With SCAN, we obtain for zinc-blende CdS (space group F-43m) a m_e* of 0.15 m0. When CdS (phase not stated) is measured, the electron mass is 0.21 m_e (averaged effective mass).